Within PBEsol on r²SCAN+rVV10 geometries, rutile-phase TiO2 containing 2 Al in place of Ti and 1 vacant O site per 8 formula units (lowest-energy configuration found, (101) film under +2% biaxial strain, space group P1, ideal rutile axes) (remark: this method missed its lab check) is found to have an ε∞ along a of 5.39, a bb component of the electronic dielectric tensor of 5.43 and an electronic (ion-clamped) permittivity along c of 6.46.
TiO2:Al,F (rutile, 1 Al_Ti + 1 F_O in 8 f.u.) ((001) film, biaxial strain ε = -2%, minimum-energy configuration among those sampled, Cm space group, ideal rutile coordinates with a ≤ b) was studied in GGA-PBEsol (remark: the same calculation in PBEsol on the r2SCAN+rVV10 structure missed its lab check), where its ε∞ along a equals 6.45, its bb component of the electronic dielectric tensor equals 6.45 and its electronic (ion-clamped) permittivity along c equals 7.36.
TiO2 in the rutile structure ((111) layer strained 50% of the way to a lattice match with WO2, symmetry C2/c, ideal rutile parent-cell axes, a ≤ b) was studied in PBEsol on r²SCAN+rVV10 geometries (remark: this method missed its lab check), where its ε∞ along a equals 6.79, its bb component of the electronic dielectric tensor equals 6.79 and its electronic (ion-clamped) permittivity along c equals 8.50.
perovskite-structured SrTiO3 ((001) film at +2% biaxial strain, space group Ima2, pseudocubic axes a ≤ b) was studied in LDA (remark: the same calculation in PBEsol on the r2SCAN+rVV10 structure missed its lab check), where its ε∞ along a equals 5.83, its bb component of the electronic dielectric tensor equals 5.83 and its electronic (ion-clamped) permittivity along c equals 6.17.
Within GGA-PBEsol, rutile TiO2 ((100) film strained 25% of the way to the lattice of RuO2, space group Pnn2, the ideal rutile cell's axes) (remark: the same calculation in PBEsol on the r2SCAN+rVV10 structure missed its lab check) is found to have an ε∞ along a of 7.42, a bb component of the electronic dielectric tensor of 7.38 and an electronic (ion-clamped) permittivity along c of 8.64.
Within LDA, rutile TiO2 with 2 Al for Ti and 1 O vacancy in 16 formula units (lowest arrangement found, (001) film at -2% biaxial strain, space group Fmm2, the ideal rutile cell's axes a ≤ b) (remark: the same calculation in PBEsol on the r2SCAN+rVV10 structure missed its lab check; the rutile cell can't hold a distortion that may lower it) is found to have an ε∞ along a of 6.42, a bb component of the electronic dielectric tensor of 6.42 and an electronic (ion-clamped) permittivity along c of 7.70.
Within LDA, perovskite SrTiO3 with 1 V_Ti + 2 V_O per 4 f.u. (lowest-energy config. found, stress = 0, SG Cm, pseudocubic a ≤ b ≤ c) (remark: the same calculation in PBEsol on the r2SCAN+rVV10 structure missed its lab check) is found to have an ε∞ along a of 4.52, a bb component of the electronic dielectric tensor of 4.68 and an electronic (ion-clamped) permittivity along c of 4.69.
anatase TiO2 with 1 Dy for Ti and 1 interstitial H in 8 formula units (lowest arrangement found, stress-free, space group P1, the ideal anatase cell's axes a ≤ b) was studied in LDA (remark: the same calculation in PBEsol on the r2SCAN+rVV10 structure missed its lab check), where its ε∞ along a equals 5.95, its bb component of the electronic dielectric tensor equals 6.32 and its electronic (ion-clamped) permittivity along c equals 5.68.
the Ruddlesden–Popper (RP) compound Sr4Zr3O10 (P21/c symmetry, relaxed to zero stress, a ≤ b along the ideal RP parent axes) was studied in LDA (remark: the same calculation in PBEsol on the r2SCAN+rVV10 structure missed its lab check; the Ruddlesden-Popper cell can't hold tilts that may lower it), where its ε∞ along a equals 4.46, its bb component of the electronic dielectric tensor equals 4.46 and its electronic (ion-clamped) permittivity along c equals 4.41.
Within GGA-PBEsol, rutile-phase TiO2 containing 1 Ba in place of Ti and 1 vacant O site per 16 formula units (lowest-energy config. found, stress = 0, SG P1, ideal rutile axes, a ≤ b) (remark: the same calculation in PBEsol on the r2SCAN+rVV10 structure missed its lab check; the rutile cell is partly reconstructed; the rutile cell can't hold a distortion that may lower it) is found to have an ε∞ along a of 6.25, a bb component of the electronic dielectric tensor of 6.37 and an electronic (ion-clamped) permittivity along c of 7.19.
Within PBEsol on r²SCAN+rVV10 geometries, the Ruddlesden–Popper (RP) compound Ca2ZrO4 (Pbca (No. 61), (001) film strained biaxially by -2%, axes of the Ruddlesden-Popper aristotype cell, a ≤ b) (remark: this method missed its lab check) is found to have an ε∞ along a of 4.22, a bb component of the electronic dielectric tensor of 4.22 and an electronic (ion-clamped) permittivity along c of 4.13.
Within PBEsol on r²SCAN+rVV10 geometries, anatase-type TiO2 doped with 1 Ti-site Ca and 2 O-site F per 16 formula units (energetically most favorable arrangement found, stress-free (P-4m2), referred to the ideal anatase cell with a ≤ b) (remark: this method missed its lab check) is found to have an ε∞ along a of 6.19, a bb component of the electronic dielectric tensor of 6.19 and an electronic (ion-clamped) permittivity along c of 5.84.
Within GGA-PBEsol, perovskite SrTiO3 with 4 Ca for Sr in 8 formula units (one quasi-random cell, (111) film at 0% biaxial strain, space group P1, pseudocubic axes a ≤ b ≤ c) (remark: the same calculation in PBEsol on the r2SCAN+rVV10 structure missed its lab check) is found to have an ε∞ along a of 6.08, a bb component of the electronic dielectric tensor of 6.02 and an electronic (ion-clamped) permittivity along c of 5.57.
Within GGA-PBEsol, rutile TiO2 ((101) film strained 25% of the way to the lattice of RhO2, space group P21/c, the ideal rutile cell's axes) (remark: the same calculation in PBEsol on the r2SCAN+rVV10 structure missed its lab check; its symmetry isn't settled) is found to have an ε∞ along a of 7.41, a bb component of the electronic dielectric tensor of 7.35 and an electronic (ion-clamped) permittivity along c of 8.83.
Within LDA, anatase TiO2 co-doped with 1 La and 1 Ta on Ti sites per 16 formula units (lowest-energy configuration found, zero stress, space group C2, axes of the ideal anatase cell with a ≤ b) (remark: the same calculation in PBEsol on the r2SCAN+rVV10 structure missed its lab check) is found to have an ε∞ along a of 6.33, a bb component of the electronic dielectric tensor of 6.33 and an electronic (ion-clamped) permittivity along c of 5.66.
rutile-phase TiO2 containing 2 La in place of Ti and 1 vacant O site per 8 formula units (most stable configuration found, (101)-oriented film pseudomorphic on SnO2, P1 symmetry, axes of the ideal rutile cell) was studied in PBEsol on r²SCAN+rVV10 geometries (remark: this method missed its lab check; the rutile cell is probably only metastable; the rutile cell is partly reconstructed; for one orientation of the dopants), where its ε∞ along a equals 5.14, its bb component of the electronic dielectric tensor equals 5.03 and its electronic (ion-clamped) permittivity along c equals 5.49.